First-principles data

Mo$_{6}$Nb$_{3}$W (space group No. 38) by PBEsol (remark: doubtful: it relaxed to a cell whose proportions differ from the given one's by over 8%) => computed band gap 0.00 eV
Mo$_{2}$RhV (space group No. 123) by HSE06 => computed band gap 0.00 eV
BiTeS (space group C2/m), +1.2% uniaxial strain along [010] by PBEsol => computed band gap 0.00 eV
ilmenite-type GeO$_{3}$Zn (space group No. 148), same cell size and shape as ZnTiO$_{3}$ by HSE06 => computed band gap 3.95 eV
Al$_{2}$As$_{2}$GaP (space group No. 119) by HSE06 => computed band gap 2.07 eV
KNbO3 (space group P4mm), -3% uniaxial strain along [001] by r²SCAN => computed band gap 1.96 eV
AlGaNP (space group No. 115) by LDA => computed band gap 0.00 eV
ordered In$_{0.25}$Ga$_{0.75}$P$_{0.75}$Sb$_{0.25}$ (space group No. 160) by HSE06 => computed band gap 0.00 eV
Au$_{2}$PbTi$_{3}$ (space group No. 123) by PBEsol => computed band gap 0.00 eV
AgCaGa$_{2}$Ge (space group No. 107) by HSE06 => computed band gap 0.00 eV
AgSSb (space group No. 12) by r²SCAN+D4+SOC (remark: doubtful: the gap is so narrow that the bands may be crossed or inverted) => computed band gap 0.10 eV
Te$_{6}$TiZr$_{2}$ (space group No. 148) by HSE06 => computed band gap 0.00 eV
Al$_{5}$Ni (space group No. 140) by r²SCAN+rVV10 => computed band gap 0.00 eV
AgCd$_{2}$GaTe$_{4}$ (space group No. 121) by LDA => computed band gap 0.45 eV
Cu$_{3}$Sc$_{3}$Se$_{8}$Si (space group No. 81), -3.6% equibiaxial strain in (001) by HSE06 => computed band gap 2.21 eV
BaCu2HfS4 (space group I222) by GW (G0W0 from r²SCAN) => computed band gap 2.17 eV